Computed values

* (010) Ta<sub>4</sub>V surface (space group Fmmm, No. 69), 9.2 Å film: MACE-MPA-0 (machine-learned potential) specific surface energy 2.17 J/m^2
* (10-10) Li<sub>5</sub>Mg surface (space group P-62m, No. 189), 4.6 Å film: PBEsol work function φ 2.96 eV
* LuAl<sub>3</sub> (space group P6<sub>3</sub>/mmc, No. 194): MACE-MPA-0 (machine-learned potential) volume 18.7 Å³ per atom
* K<sub>5</sub>CuSb<sub>2</sub> (space group R-3m, No. 166): PBEsol a 5.894 Å, lattice parameter c 27.87 Å, density 2.985 g/cc, average nearest-neighbor distance 3.138 Å, average distance d<sub>avg</sub> from K to the 7 nearest atoms 3.635 Å
* WTiN<sub>2</sub> (space group P-3m1, No. 164): PBE E<sub>f</sub> -0.89 eV per atom
* ZnAl<sub>2</sub>S<sub>4</sub> (zinc thioaluminate) (space group R3m, No. 160), 2D form, 2 layers: PBE+D3(BJ) cleavage energy E<sub>cl</sub> 0.87 J/m^2
* GaAlAs2 (space group P3m1), (11-20) surface, 10.0 Å film: r2SCAN (remark: doubtful: it includes the strain energy of another functional's geometry) specific surface energy 0.70 J/m^2
* Hf<sub>2</sub>TiVN<sub>4</sub> (space group P2/m, No. 10), substitutional tin impurity at the vanadium site, 1 in 4: PBE electronic density of states near the Fermi level (within about 0.4 eV) 0.387 states/eV per atom, spin polarization around the Fermi energy -1.15 %, net spin magnetisation per cell 1.647 μB, largest local spin magnetic moment μ<sub>spin</sub> 1.366 μB
* (11-20) NaSn<sub>2</sub>As<sub>2</sub> surface (space group R-3m, No. 166), 4.1 Å film: PBE specific surface energy 0.46 J/m^2
* Hf<sub>2</sub>NbZr<sub>2</sub>N<sub>5</sub> (space group C2/m, No. 12): LDA (remark: doubtful: it includes the strain energy of another functional's geometry) E<sub>f</sub> -2.01 eV per atom
* ScHfZr<sub>2</sub>N (space group Cmc2<sub>1</sub>, No. 36): PBE volume 19.1 Å³ per atom
* BaZnBO<sub>3</sub>F (space group P-6, No. 174), neutral boron-site vacancy, 28-atom cell: PBE net spin magnetisation per cell 1 μB, largest local spin magnetic moment μ<sub>spin</sub> 0.256 μB